IrNi6CuAg4 in Imm2 / r²SCAN (remark: doubtful) / IrNi6Cu5–IrNi6Ag5 mixing energy (Immm endmembers as reference) 30.33 meV/atom